Crystal & Space group & Case & Functional & Length of the most stretched Cu–Cu bond at 8.8% tensile strain [Å] & Length of the most stretched Cu–Cu bond at 10% tensile strain [Å] \\
\hline
cubic Cu (copper) & Fm-3m, #225 & stretched along [210], otherwise unconstrained & r²SCAN & 2.741 & 2.779 \\